DFT results

B20 BeAu by r²SCAN => mean Bader charge on gold atoms -1.57 e, mean Bader charge on beryllium atoms 1.57 e
Sc7C2Sb3 in Cmmm by r²SCAN => mean Bader charge on scandium atoms 1.48 e, mean Bader charge on carbon atoms -2.32 e, mean Bader charge on antimony atoms -1.89 e
C3H10Cl2N2Pd in Pbcm by r2SCAN+rVV10 => mean Bader charge on nitrogen atoms -1.07 e, mean Bader charge on hydrogen atoms 0.20 e, mean Bader charge on palladium atoms 0.68 e, mean Bader charge on carbon atoms 0.22 e, mean Bader charge on chlorine atoms -0.60 e
TiCuZn11 in C2/m by r²SCAN => mean Bader charge on titanium atoms 1.27 e, mean Bader charge on copper atoms -0.32 e, mean Bader charge on zinc atoms -0.09 e
ZrTiCo2Ir2Zn2 in P-4m2 by r²SCAN => mean Bader charge on zirconium atoms 1.65 e, mean Bader charge on titanium atoms 1.51 e, mean Bader charge on cobalt atoms -0.24 e, mean Bader charge on iridium atoms -1.59 e, mean Bader charge on zinc atoms 0.25 e
Sc4FePd3 in P4/mmm by r²SCAN => mean Bader charge on scandium atoms 1.52 e, mean Bader charge on iron atoms -1.40 e, mean Bader charge on palladium atoms -1.56 e
Pt₄Sr₃As₄ in Immm, #71 by r²SCAN => mean Bader charge on strontium atoms 1.46 e, mean Bader charge on platinum atoms -0.84 e, mean Bader charge on arsenic atoms -0.26 e
NbGaBaO₅ in C2/c, #15 by r²SCAN => mean Bader charge on barium atoms 1.62 e, mean Bader charge on gallium atoms 1.93 e, mean Bader charge on niobium atoms 2.91 e, mean Bader charge on oxygen atoms -1.29 e
PdKCs₂F₆ in I4/mmm, #139 by r²SCAN => mean Bader charge on cesium atoms 0.92 e, mean Bader charge on potassium atoms 0.89 e, mean Bader charge on palladium atoms 1.59 e, mean Bader charge on fluorine atoms -0.72 e
Mo₂CoSb₂O₁₀ in C2/c, #15 by r2SCAN+U => mean Bader charge on cobalt atoms 1.50 e, mean Bader charge on molybdenum atoms 2.85 e, mean Bader charge on antimony atoms 2.00 e, mean Bader charge on oxygen atoms -1.12 e
Ta₂TiScC₄ in P2/m, #10 by r²SCAN => mean Bader charge on scandium atoms 1.71 e, mean Bader charge on titanium atoms 1.80 e, mean Bader charge on tantalum atoms 2.08 e, mean Bader charge on carbon atoms -1.92 e
Rb₄Sb₂S₅ in Cm, #8 by r2SCAN+rVV10 => mean Bader charge on rubidium atoms 0.82 e, mean Bader charge on antimony atoms 1.08 e, mean Bader charge on sulfur atoms -1.08 e
Zn₆PtIr₂ in P6/mmm, #191 by r²SCAN => mean Bader charge on iridium atoms -0.84 e, mean Bader charge on platinum atoms -0.83 e, mean Bader charge on zinc atoms 0.42 e
SnInCu₂S₄ in I4̄2m, #121 by r²SCAN => mean Bader charge on copper atoms 0.54 e, mean Bader charge on indium atoms 1.28 e, mean Bader charge on tin atoms 1.20 e, mean Bader charge on sulfur atoms -0.89 e
InMoZr₂ in P4/mmm, #123 by r²SCAN => mean Bader charge on zirconium atoms 1.12 e, mean Bader charge on molybdenum atoms -1.25 e, mean Bader charge on indium atoms -0.99 e
LiK₃Si₄ in Pnma, #62 by r²SCAN => mean Bader charge on potassium atoms 0.77 e, mean Bader charge on lithium atoms 0.86 e, mean Bader charge on silicon atoms -0.79 e
CaLi₂SiSe₄ in I4̄2m, #121 by r²SCAN => mean Bader charge on lithium atoms 0.89 e, mean Bader charge on calcium atoms 1.56 e, mean Bader charge on silicon atoms 2.28 e, mean Bader charge on selenium atoms -1.40 e
TiMnRu2 in P4/mmm by r²SCAN => mean Bader charge on titanium atoms 1.47 e, mean Bader charge on manganese atoms 0.62 e, mean Bader charge on ruthenium atoms -1.04 e
NaH₄PO₈S in P2₁, #4 by r2SCAN+rVV10 => mean Bader charge on sodium atoms 0.91 e, mean Bader charge on hydrogen atoms 0.68 e, mean Bader charge on phosphorus atoms 3.89 e, mean Bader charge on sulfur atoms 4.07 e, mean Bader charge on oxygen atoms -1.45 e
Y6Cu2Au in Immm by r²SCAN => mean Bader charge on yttrium atoms 1.11 e, mean Bader charge on copper atoms -1.89 e, mean Bader charge on gold atoms -2.86 e
Ru₂BaSb₂ in I4/mmm, #139 by r2SCAN+rVV10 => mean Bader charge on barium atoms 1.30 e, mean Bader charge on ruthenium atoms -0.50 e, mean Bader charge on antimony atoms -0.15 e
Al₂SnO₇B₂ in R32, #155 by r²SCAN => mean Bader charge on aluminum atoms 2.58 e, mean Bader charge on tin atoms 1.56 e, mean Bader charge on boron atoms 2.43 e, mean Bader charge on oxygen atoms -1.65 e
CrIr in Cmmm by r²SCAN => mean Bader charge on chromium atoms 0.98 e, mean Bader charge on iridium atoms -0.98 e
NiMg₃Ca in Cmmm, #65 by r²SCAN => mean Bader charge on calcium atoms 1.27 e, mean Bader charge on magnesium atoms 0.75 e, mean Bader charge on nickel atoms -3.52 e